With LAK on r2SCAN geometries, we obtain for an O atom (bonded to 1 Ga and 2 Zn; 3.24 Å from the defect) at an O vacancy holding one H (charge +1; as H on metal; the missing O was bonded to 1 In, 1 Ga and 1 Zn; nearest metals Ga at 1.8 Å, In at 2.3 Å, Zn at 2.6 Å, Ga at 3.3 Å and Zn at 3.5 Å) in amorphous In-Ga-Zn oxide (In:Ga:Zn = 2:1:1) (remark: such values missed their lab check; a learned potential made the glass) a ¹⁷O NMR quadrupolar coupling parameter C_Q of 4.08 MHz.
With DFT-r2SCAN, we obtain for an O atom (bonded to 3 In and 1 Ga at 1.80 to 2.38 Å) in amorphous phase of InGaZnO4 (3 K/ps quench) (melt-quench model no. 3, without defects) (remark: such values missed their lab check; a learned potential made the glass) a ¹⁷O NMR quadrupolar coupling parameter C_Q of -3.24 MHz and an asymmetry parameter of the nuclear quadrupole interaction of 0.55.
With DFT-r2SCAN, we obtain for an O atom (bonded to 2 In and 1 Ga; 1.57 Å from the defect) at interstitial H (charge -1; as a hydroxyl; nearest metals Zn at 2.5 Å, Zn at 2.6 Å, Zn at 2.6 Å, In at 2.9 Å and In at 2.9 Å) in amorphous In-Ga-Zn oxide (In:Ga:Zn = 5:1:3) (remark: such values missed their lab check; a learned potential made the glass; metals trap two of the electrons, and in HSE06 such forms are almost never as stable as charge +1; includes a lasting rearrangement of the glass; the sign means little, as η is near 1) a ¹⁷O NMR quadrupolar coupling parameter C_Q of 3.45 MHz and an asymmetry parameter of the nuclear quadrupole interaction of 0.96.
With HSE06 on r2SCAN geometries, we obtain for an O atom (bonded to 3 Ga; 2.12 Å from the defect) at an O vacancy (charge +2; the missing O was bonded to 2 Ga and 1 Zn; nearest metals Ga at 2.0 Å, Zn at 2.4 Å, Ga at 2.9 Å, Ga at 3.0 Å and Ga at 3.1 Å) in a-Ga-Zn-O (cation ratio Ga:Zn = 5:1) (remark: such values missed their lab check; a learned potential made the glass; includes a lasting rearrangement of the glass) a ¹⁷O NMR quadrupolar coupling parameter C_Q of 5.07 MHz.